{"formula": "Pd₃TiSi₈", "sg": "Pm3̄m", "xc": "SevenNet-0 (machine-learned potential)", "lowest zone-center optical phonon frequency (negative if imaginary) [cm⁻¹]": -46.32}
{"formula": "KAuC2", "sg": "P42/mmc", "case": "-2.4% biaxial strain in the (001) plane", "xc": "PBEsol", "static εr": 9.3}
{"formula": "NiWTi₂", "sg": "Fm3̄m", "case": "+0.5% uniaxial strain along [001]", "xc": "PBEsol", "theoretical band gap [eV]": 0.00}
{"formula": "ordered PtS₁.₅Te₀.₅", "sg": "P3m1", "xc": "rVV10", "average DOS within approximately ±0.2 eV of the Fermi level [states/eV per atom]": 0.229, "arithmetic mean of the Voigt and Reuss shear moduli [GPa]": 30.97, "E_Hill [GPa]": 77.49, "elastic constant C11 [GPa]": 164.2, "elastic constant C12 [GPa]": 52.39, "elastic constant C13 [GPa]": 34.99}